LaYBi2 in R-3m, -1% biaxial strain in the (10-10) plane
functional: MACE-MPA-0 (machine-learned potential)
minimum optical phonon frequency ω_min at the Γ point (imaginary modes negative): 81.42 cm-1